First-principles data

crystal, case, theory, remark, result
a free-standing (001) film of 5 cation layers cut from monoclinic (P21/c) HfO2, bare, r2SCAN+rVV10, not checked against measurements, surface energy γ (mean of both faces) 2.0 J m⁻²; total energy relative to the bulk m-phase (P21/c) 666.3 meV per cation; abs(E_vac(top face) − E_vac(bottom face)) 0.01 eV
"slab model of the orthorhombic Pca21 ZrO2 (110) surface (free-standing, 6 cation layers)", "polar axis c, bare", r2SCAN on r2SCAN+rVV10 geometries, not checked against measurements, surface energy γ (mean of both faces) 1.6 J m⁻²; total energy relative to the bulk m-phase (P21/c) 683.5 meV per cation; parent-crystal ΔE vs. bulk monoclinic (P21/c) 50.0 meV per cation; abs(E_vac(top face) − E_vac(bottom face)) 0.00 eV
a free-standing (001) film of 6 cation layers cut from polar orthorhombic (Pca21) Hf0.5Zr0.5O2, "polar axis c, Hf and Zr in alternate planes, with 1 H2O taken up on each face and 1 × (H⁺ taken off on the positive face and H⁺ added on the negative face) per 26 Å² cell", r2SCAN on r2SCAN+rVV10 geometries, not checked against measurements, "surface energy γ (mean of both faces, relative to the crystal and free H2O at 0 K) 0.7 J m⁻²; excess energy over the bulk monoclinic (P21/c) polymorph and free H2O molecules at 0 K 252.7 meV per cation; parent-crystal ΔE vs. bulk monoclinic (P21/c) 55.3 meV per cation"